Calculated properties

crystal, symmetry, system, functional, remark, isotropic ⁹¹Zr hyperfine coupling a [MHz]
m-ZrO2, -, "Pd substituting for Zr (Pd_{Zr}), charge -3, spin 1/2, about C1 symmetry, nucleus: Zr with 7 O at 2.06 to 2.32 Å, 2.93 Å from the atom with the most spin", r2SCAN on HSE06 geometries, hardly checked against measurements for such a metal; the isotropic part is numerically unsure by about 3 MHz; the isotropic part lacks core polarization; in a test radical the isotropic part was over 25% off the all-electron value, 2.47
hafnium zirconium oxide HfZrO4, "Pc, monoclinic", "Sc–H defect pair (Sc_{Hf}–H_{i}), polar orthorhombic phase, Hf and Zr in alternate (001) planes, charge -1, spin 1/2, about C1 symmetry, nucleus: Zr with 7 O at 2.06 to 2.30 Å, with the most spin", PBEsol on HSE06 geometries, "hardly checked against measurements for such a metal; this charge is never the stable one; much of the isotropic part may be the PAW potential's error; the isotropic part is numerically unsure by about 3 MHz; the orbital term is left out, and may be large; the isotropic part lacks core polarization", 26.2
wurtzite AlN, "P6_3mc, hexagonal", "Zr substituting for Al (Zr_{Al}), charge 0, spin 1/2, about Cs symmetry, nucleus: Zr with 5 N at 2.06 to 2.74 Å, part of the defect and with the most spin", DD-PBE0 on HSE06 geometries, "hardly checked against measurements for such a metal; much of the isotropic part may be the PAW potential's error; the isotropic part is numerically unsure by about 3 MHz; the orbital term is left out, and may be large; the isotropic part lacks core polarization", 98.2
ZrSiO4, "I4_1/amd, tetragonal", "N–vacancy defect pair (N_{O}–V_{O}), charge 0, spin 1/2, about Cs symmetry, nucleus: Zr with 6 O at 2.07 to 2.27 Å and 1 N at 2.12 Å, 3.06 Å from the atom with the most spin", HSE06, this charge is never the stable one; the isotropic part is numerically unsure by about 3 MHz; the isotropic part lacks core polarization, 13.0
quartz (SiO2), "P3_221, trigonal", "C–Zr defect pair (C_{Si}–Zr_{Si}), charge -1, spin 1/2, about C1 symmetry, nucleus: Zr with 5 O at 1.94 to 2.13 Å, part of the defect, 3.04 Å from the atom with the most spin", HSE06, "a lower, rearranged state exists; the isotropic part is numerically unsure by about 3 MHz; the isotropic part lacks core polarization", -30.1
monoclinic HfO2, "P2_1/c, monoclinic", "In–Zr defect pair (In_{Hf}–Zr_{Hf}), charge 0, spin 1/2, about C1 symmetry, nucleus: Zr with 7 O at 2.02 to 2.27 Å, part of the defect, 3.87 Å from the atom with the most spin", r2SCAN on HSE06 geometries, the isotropic part is numerically unsure by about 3 MHz; the isotropic part lacks core polarization; in a test radical the isotropic part was over 25% off the all-electron value, 0.42